[r2SCAN+rVV10] Ga(NMe2)3 adsorbed on bare wurtzite ZnO(10-10), molecular adsorption, coverage 0.75 nm⁻²: shortest adsorbate–surface N–Zn distance = 2.06 angstrom, shortest adsorbate–surface Ga–O distance = 1.91 angstrom, maximum adsorption-induced Ga–N bond length change = 0.196 angstrom, maximum adsorption-induced C–N bond length change = 0.036 angstrom, maximum adsorption-induced C–H bond length change = 0.011 angstrom